[PBEsol + harmonic transition-state theory on rescaled RPBE geometries and vibrations] cobalt (space group Fm-3m), Ar_i migration, ferromagnetic (remark: not checked against measurements; the small cell strains the interstitial, raising its energy; the small cell strains the saddle, raising its energy; most of the impurity would be trapped at vacancies, so a measured diffusivity would be lower): base-10 logarithm of the diffusivity D (m²/s) at 100 °C = -11.4, base-10 logarithm of the diffusivity D (m²/s) at 400 °C = -9.1, base-10 logarithm of the diffusivity D (m²/s) at 800 °C = -8.2, diffusion activation energy Q (from the slope of the Arrhenius plot at 400 °C) = 0.38 eV, log10 of the diffusion pre-exponential factor D_0 (m²/s) at 400 °C = -6.2
[r2SCAN meta-GGA] Pt2Si (space group I4/mmm), free-standing 0.77 nm diameter [001] nanowire, 18 atoms per repeat, as Pt12Si6, 300 K, current along the wire (remark: not checked against measurements; magnetic here, unlike the bulk, perhaps spuriously; another spin state competes; very sensitive to the Fermi level): ballistic conductance G_b with E_F shifted by -0.2 eV = 0.785 G₀, ballistic conductance G_b with E_F shifted by -0.1 eV = 1.33 G₀, ballistic conductance G_b with E_F shifted by +0.1 eV = 3.01 G₀, ballistic conductance G_b with E_F shifted by +0.2 eV = 1.98 G₀
[r2SCAN meta-GGA] zircon (ZrSiO4), lanthanum-for-zirconium substitution next to an oxygen monovacancy, charge +1 (remark: such values missed their lab check): initial-state chemical shift of the oxygen 1s binding energy for one atom 3.5 Å from the centre of the defect, referenced to the perfect lattice = 0.74 eV, initial-state chemical shift of the oxygen 1s binding energy for one atom 4.9 Å from the centre of the defect, referenced to the perfect lattice = 0.56 eV, initial-state chemical shift of the oxygen 1s binding energy for one atom 5.1 Å from the centre of the defect, referenced to the perfect lattice = 1.35 eV
[r2SCAN with a full core hole] a-InZnO (In:Zn = 1:2), O atom (neighbours Zn at 2.05 Å (which has 4 O), Zn at 2.07 Å (4 O), Zn at 2.07 Å (5 O), In at 2.16 Å (5 O)), defect-free, quenched sample 6, 1 eV broadening, energy scale calibrated to ZnO's measured peak (remark: not checked against measurements; a learned potential made the glass): O K-edge XANES peak height (absolute cross section, peak 1 of 4) = 0.84 Mb, O K-edge absorption cross section at the 2nd of 4 peaks = 0.92 Mb, O K-edge NEXAFS cross section at the 3rd of 4 maxima = 0.89 Mb, maximum cross-section of the 4th of 4 peaks in the O K-edge absorption spectrum = 0.52 Mb
[DD-r2SCAN] quartz (silicon dioxide) (space group P3221), magnesium-for-silicon substitution next to a phosphorus-for-silicon substitution, net spin 1 μB at charge 0 and 0 μB at charge -1 (remark: such barriers missed their lab check, and real ones can be far lower): Marcus hole-capture barrier, q = -1 = 0.90 eV
[LAK on r2SCAN geometries] a-InGaZnO4, In atom (neighbours O at 2.08, 2.10, 2.12, 2.18 and 2.23 Å; nearest metal Ga at 2.98 Å; 2.53 Å from the defect) at an O vacancy (charge +2; the missing O was bonded to 1 In, 1 Ga and 2 Zn; nearest metals Zn at 1.9 Å, Ga at 2.0 Å, Zn at 2.4 Å, In at 2.5 Å and Ga at 3.2 Å) (remark: such values missed their lab check, which had only other elements; a learned potential made the glass): ¹¹⁵In quadrupole coupling C_Q (eQV_zz/h) = 217 MHz, electric field gradient asymmetry parameter = 0.64
[HSE06 hybrid DFT] H_i near the interfaces of HfO2 with a SiO2 interlayer on Si(001), 2.8 Å into the amorphous SiO2 from interface 3, the second interface of SiO2 with HfO2, bonded to 1 O at charge +1, bonded to 1 Si at charge -1 (remark: one site in one model; its rebonding leaves an atom further out short of a bond): net spin moment, q = -1 = 0.00 μ_B, H–Si bond length, the shortest bond of the H atom, in charge state -1 = 1.451 Å, q_IAO(H), charge state -1 = -0.14 e
[RPBE] a single Mg adatom at a B step (with a triangular microfacet) of Hf(0001) (remark: the program warned about an electronic state): ΔE(terrace → step foot) = -0.275 eV
[r2SCAN meta-GGA] added Ge atom in a-Hf41Si11N48, relaxed from the largest voids, mean over sites (remark: not checked against measurements; a learned potential made the glass): dissolution energy relative to bulk Ge = 0.92 eV
[LAK ΔSCF on r2SCAN geometries] amorphous In-Ga-Zn oxide (In:Ga:Zn = 4:1:1), O atom (of a hydroxyl; neighbours Ga at 1.98 Å (which has 4 O), Zn at 2.05 Å (4 O), In at 2.23 Å (6 O); H at 1.023 Å; 1.02 Å from the defect) at interstitial H (charge +1; as a hydroxyl; nearest metals Zn at 2.4 Å, Ga at 2.5 Å, In at 2.6 Å, In at 2.8 Å and In at 2.9 Å) (remark: a learned potential made the glass; without the cell's charged background, about 0.2 eV higher per unit of positive charge): ΔBE(O 1s) relative to the O mean in the defect-free film = 2.29 eV
[binary-encounter-Bethe (BEB) theory on Hartree-Fock orbitals with an ωB97M-V threshold] gaseous Al(CH2tBu)Cl2, name: dichloro(neopentyl)aluminium (remark: this method missed its lab check): peak electron-impact TICS = 21.4 Å²
[r2SCAN+rVV10] Nb2O5 (amorphous), reaction Nb-O + CH3OH → Nb-OCH3 + H-O of one molecule with one Nb-O bond, at one 2.15 Å bond picked as typical, with the attacked Nb bonded to 6 O, and the leaving O to 3 Nb at angles of 118° and 131° to the bond, before the molecule comes (remark: a learned potential made the glass): Bader charge on the attacked Nb atom = 2.88 e, Bader charge on the leaving O atom = -1.20 e